Computed values

| Compound | Space group | Theory | Remark | Result |
|---|---|---|---|---|
| MnIrO4 | I41md | Boltzmann equation in the hybrid HSE06 | without scattering by spins | κ$_{L}$ anisotropy (max/min) at 300 K from the HSE06 phonon BTE 1.24; lattice thermal conductivity along the least conductive direction at 300 K (BTE, HSE06) 50.39 W/(m·K); HSE06 lattice thermal conductivity κ$_{lat}$ at 300 K, averaged over x, y and z 54.38 W/(m·K) |
| Hg$_{5}$Re$_{2}$O$_{10}$ | No. 14 | Meep, on r2SCAN+rVV10 with the gap of HSE06 | - | zone efficiency of a planar lens at 633 nm 50.7 % |
| Er$_{2}$NiSn$_{6}$ | No. 65 | linear response in r2SCAN | - | EPC constant λ 0.309 |
| (001)-oriented AgCdAlTe$_{3}$ surface | No. 21 | r2SCAN | - | IP 5.22 eV |
| Mn$_{3}$FeSi$_{4}$ | No. 146 | r2SCAN+DMFT at 600 K with a fixed double counting | - | relative resistivity variation (assumed scattering rate 1/τ → 0.1/τ) 40 %; electronic contribution to the thermal conductivity of the paramagnetic phase at 600 K (DMFT) 7.2 W/(m·K) |
| orthorhombic perovskite CaHfO$_{3}$ | - | r2SCAN, from the elastic constants | - | compressional wave speed in the polycrystal 6.61 km s⁻¹; polycrystalline transverse sound velocity 3.81 km s⁻¹; Debye temperature θ$_{D}$ calculated from elastic constants 539 K |
| LaPS | No. 62 | r2SCAN | - | r2SCAN-BTE κ$_{l}$ ∥ a at 300 K 5.04 W/(m·K); b-axis κ$_{l}$ at T = 300 K obtained by solving the BTE with the r²SCAN functional 7.42 W/(m·K); κ$_{L}$ along c at 300 K (r2SCAN-BTE) 2.93 W/(m·K); phonon mean free path at 50% cumulative lattice thermal conductivity at 300 K (BTE, r2SCAN) 36.6 nm; mean κ$_{lat}$ at 300 K with no phonon–isotope scattering (r2SCAN phonon BTE) 5.15 W/(m·K); r2SCAN BTE 4ph share of heat-carrying phonon scattering at T = 300 K 3.9 % |
| Cu$_{5}$S$_{4}$ | No. 121 | r2SCAN+rVV10 | - | theoretical density 5.10 g/cm³; energy relative to competing phases 8 meV per atom; energy of cohesion 3.93 eV atom⁻¹; density of states at the Fermi energy 0.63 per eV per atom |